{"compound": "Cl-Si(100) surface (2×1, 1 Cl on each dimer atom)", "system": "etch step (*Si)2(*SiCl)SiCl + HCl(g) → (*Si)2SiCl2 + *SiHCl (HCl breaking the Si-Si dimer bond; biaxially strained by +2%), lateral cell size: 1.23 nm²", "method": "r2SCAN+rVV10", "Si-Cl distance at the transition state (a bond that the reaction forms) [Å]": 3.11, "Si-H distance at the transition state (a bond that the reaction forms) [Å]": 1.77, "scissile Cl–H bond length in the transition structure [Å]": 1.79, "TS bond distance of the Si–Si bond cleaved in the reaction [Å]": 2.97, "TS imaginary frequency (lower bound) [cm-1]": 746}